Crystal	Symmetry	Case	Method	Remark	γ$_{surf}$ [J/m²]
Sc$_3$Te$_4$	C2/m, no. 12	(0 0 1)-oriented surface, 18.8 Å slab	HSE06	doubtful: it includes the strain energy of another functional's geometry	0.94
tantalum phosphide	I4$_1$md, no. 109	(1 0 0)-oriented surface, 6.6 Å slab	PBEsol	-	3.00
ordered In$_{0.5}$GaAl$_{0.5}$O$_3$	C2/c, no. 15	(0 1 0)-oriented surface, 9.0 Å slab	r2SCAN	-	1.34
AgAu3Sn	C2/c	(110) surface, 9.1 Å film	HSE06	doubtful: it includes the strain energy of another functional's geometry	0.62
La$_5$InSe$_4$	I4/m, no. 87	(1 0 0)-oriented surface, 9.7 Å slab	r2SCAN+SOC	doubtful: it includes the strain energy of another functional's geometry	0.83
K$_2$NaBi	P6$_3$/mmc, no. 194	(10$\bar{1}$0)-oriented surface, 9.8 Å slab	PET-OMAD-S (machine-learned potential)	-	0.41
Ta$_4$Mn	I4/m, no. 87	(1 1 0)-oriented surface, 15.3 Å slab	MACE-MPA-0 (machine-learned potential)	-	2.40
cobalt monoboride	Pnma, no. 62	(1 1 0)-oriented surface, 3.9 Å slab	r2SCAN	doubtful: it includes the strain energy of another functional's geometry	2.68